gas-phase reaction Se(OEt)2 → SeH(OEt) + MeCHO | r2SCAN-D4//PBE0-D3(BJ) (remark: not checked against measurements) | reaction enthalpy at 298 K 22.0 kJ/mol
gas-phase abstraction reaction of Zn(C2H5)2 with OH to give Zn(CH3CH)(C2H5) and H2O | PBE0-D3(BJ)//ωB97X-D3(BJ) | reaction enthalpy at 298 K -94.7 kJ/mol
gas-phase reaction RhCl3 → RhCl2 + Cl | r2SCAN+rVV10//PBE0-D3(BJ) (remark: not checked against measurements; a ground state's spin is unsure) | reaction enthalpy at 298 K 235.6 kJ/mol
SiHCl3 + AlH(CH3)2 → SiH2Cl2 + Al(CH3)2Cl (gas-phase ligand exchange) | CCSD(T)//ωB97X-D3(BJ) (remark: not checked against measurements) | reaction enthalpy at 298 K -80.7 kJ/mol
gas-phase reaction ScBr3 → ScBr2 + Br | PBE0-D3(BJ) (remark: not checked against measurements) | reaction enthalpy at 298 K 422.6 kJ/mol | reaction entropy at 298 K and 1 bar 138 J/(mol K)
gas-phase reaction Sn(NHMe)4 → SnH(NHMe)3 + HN=CH2 | ωB97M(2)//PBE0-D3(BJ) (remark: not checked against measurements) | reaction enthalpy at 298 K 111.8 kJ/mol
gas-phase reaction HfMe4 + HF → HfMe3F + CH4 | CCSD(T)//PBE0-D3(BJ) | reaction enthalpy at 298 K -243.3 kJ/mol
gas-phase reaction Al(EtCp)(CH3)2 → Al(EtCp)(CH3) + CH3 | rev-vdW-DF2//PBE0-D3(BJ) (remark: not checked against measurements) | reaction enthalpy at 298 K 304.5 kJ/mol
gas-phase reaction La(iPr-fmd)3 + H2O → La(OH)(iPr-fmd)2 + HiPr-fmd, iPr-fmd: N,N'-diisopropylformamidinato | ωB97M-V//PBE0-D3(BJ) (remark: not checked against measurements) | reaction enthalpy at 298 K 29.9 kJ/mol | Gibbs energy of reaction at 298 K and 1 bar 9 kJ/mol | Gibbs energy of reaction at 500 K and 1 bar -9 kJ/mol | Gibbs energy of reaction at 700 K and 1 bar -27 kJ/mol
the gas-phase reaction P(OMe)3 + NH3 → P(NH2)(OMe)2 + MeOH | CCSD(T)//PBE0-D3(BJ) (remark: not checked against measurements) | reaction enthalpy at 298 K 38.6 kJ/mol
gas-phase reaction Al(EtCp)I2 → AlI2 + EtCp | RPBE//PBE0-D3(BJ) (remark: not checked against measurements) | reaction enthalpy at 298 K 236.6 kJ/mol
gas-phase reaction MoO2Br2 + cyclo[NHSiH2NHSiH2] → MoO2(cyclo[NSiH2NHSiH2])Br + HBr, second reactant: a molecular model of a silazane ring of two Si; surface modeled: silicon nitride | PW6B95-D3(BJ)//ωB97X-D3(BJ) (remark: not checked against measurements; a structure keeps a stray imaginary mode) | reaction enthalpy at 298 K 18.3 kJ/mol